monoclinic As2Se3 (C2/m), Na dopant on an As site (NaAs), Wyckoff letter i, multiplicity 4, bonded to 3 Se, mean bond length 2.47 Å / hybrid DFT (HSE06) / dNN(Na–Se) at q = 0: 2.89 angstrom / Na dopant offset from the lattice site at q = 0: 0.64 angstrom / dNN(Na–Se) at q = -2: 2.89 angstrom / Na dopant offset from the lattice site at q = -2: 0.64 angstrom